interstitial hydrogen near the SiO2/Si(111) heterointerface, 0.8 Å into the Si from interface 1, bonded to 2 Si at charge +1, bonded to 1 Si at charge -1 by HSE (remark: one site in one model; a metastable level; this method missed its lab check) -> vertical transition level relative to the Si valence band maximum, q = 0 → +1 0.78 eV, relaxation energy after the vertical transition from charge 0 to +1 0.28 eV, mass-weighted displacement ΔQ between charge states +1 and 0 2.2 amu^½ Å
interstitial hydrogen near the Si3N4/Si(111) heterointerface, amorphous Si3N4 layer, 0.6 Å away from interface 1, bonded to 1 nitrogen when the charge is +1 and to 1 silicon when it is -1 by HSE (remark: one site in one model; a metastable level; its rebonding leaves an atom further out short of a bond; this method missed its lab check; includes rebonding) -> vertical transition level relative to the Si valence band maximum, q = 0 → -1 0.77 eV, relaxation energy after the vertical transition from charge 0 to -1 0.52 eV, mass-weighted displacement ΔQ between charge states 0 and -1 5.6 amu^½ Å
near-interfacial V_Si center in a Si4O5N2-on-Si(001) stack, site with 4 bonded Si neighbours, 2.1 Å into Si from interface 1 by HSE (remark: one site in one model; a nearby site is lower; a lower state of another sort isn't counted; a broken-symmetry spin state; this method missed its lab check; includes rebonding) -> vertical transition level relative to the Si valence band maximum, q = +1 → 0 0.98 eV, relaxation energy after the vertical transition from charge +1 to 0 0.57 eV, vertical transition level relative to the Si valence band maximum, q = 0 → +1 -0.06 eV, relaxation energy after the vertical transition from charge 0 to +1 0.46 eV, mass-weighted displacement ΔQ between charge states +1 and 0 9.5 amu^½ Å